Calculated properties

a rhombohedral BaSnO3(11-20) slab (space group R-3) (8.5 Å thick) was studied in r²SCAN+D3(BJ), where its E_vac − E_VBM equals 5.68 eV. Experimentally, BaSnO3 (Pm-3m) has an ionisation energy of 7.01 eV.

Within MS0, a monoclinic Ag2CdSiSSe3(010) slab (space group Cm) (12.2 Å thick) is found to have an E_vac − E_VBM of 5.83 eV.

Within MS1, the (110) surface of CaY2Se4 (space group Imma) (8.7 Å film) is found to have an E_vac − E_VBM of 5.31 eV.

a monoclinic MgZnSi2O6(001) slab (space group C2/c) (9.9 Å thick) was studied in DFT-PBEsol, where its E_vac − E_VBM equals 6.52 eV.

an orthorhombic InAlBSb3(010) slab (space group Imm2) (4.2 Å thick) was studied in DFT (r2SCAN), where its E_vac − E_VBM equals 4.60 eV.

a tetragonal BaZrN2(100) slab (space group P4/nmm) (10.3 Å thick) was studied in DFT-PBEsol, where its E_vac − E_VBM equals 2.76 eV.

Within LAK, a (001) film of SrS (about 15 Å thick, with Cd for the outermost Sr) is found to have an E_vac − E_VBM of 6.33 eV.

Within TM, a sheet of CaGe2P2 (space group R-3m) (1 layer) is found to have an E_vac − E_VBM of 4.82 eV.

Within DFT-PBEsol, the (100) surface of In3P2As (space group Pmn21) (4.2 Å film) is found to have an E_vac − E_VBM of 5.31 eV.

a monoclinic HgPb2Br4(110) slab (space group C2/m) (4.2 Å thick) was studied in DFT (r2SCAN), where its E_vac − E_VBM equals 6.64 eV.

Within DFT (r2SCAN), a rhombohedral BaLaNO(11-20) slab (space group R3m) (5.7 Å thick) is found to have an E_vac − E_VBM of 2.19 eV.

Within hybrid DFT (HSE06), the (010) surface of Cs2TlAs (space group P21/m) (9.9 Å film) is found to have an E_vac − E_VBM of 2.53 eV.